Simulation summary

HSE predicts that trigonal Sn<sub>3</sub>HgPb<sub>2</sub>S<sub>6</sub> (#162) (remark: doubtful: the cell and its end members may not have kept one structure) has an enthalpy of mixing ΔH<sub>mix</sub> from the P-3m1 end members SnHgS<sub>2</sub> and SnPbS<sub>2</sub> of 66.28 meV per atom.